vdW-DF2 gives ClF3/TiN(111) (Ti-terminated, clean) (coverage 1.08 per nm², reacted: split into Cl (on Ti) and 3 × F (on Ti), 3 Cl-F bonds opened) a shortest Cl(adsorbate)-Ti(surface) bond length of 2.53 Å. rev-vdW-DF2 predicts that SiClI adsorbed on Si/Ti-terminated C54-TiSi2(131) (axes a < b < c) has a shortest adsorbate-to-substrate Cl–Ti bond distance of 2.47 Å, a shortest adsorbate-surface Si-Si bond length of 2.33 Å, a shortest adsorbate-to-substrate Si–Ti bond distance of 2.75 Å, a shortest adsorbate-to-substrate I–Ti bond distance of 2.83 Å, a d(Cl–Si) in the adsorbate of 2.33 Å and a d(Si–I) in the adsorbate of 2.78 Å. r2SCAN+rVV10 predicts that AlMe2Cl adsorbed on bare rutile TiO2(110) (molecularly adsorbed at 0.87 per nm²) has a shortest Cl(adsorbate)-Ti(surface) bond length of 2.46 Å, a shortest Al(adsorbate)-O(surface) bond length of 1.85 Å, a maximum adsorption-induced Al–Cl bond length change of 0.245 Å and a maximum adsorption-induced Al–C bond length change of 0.011 Å.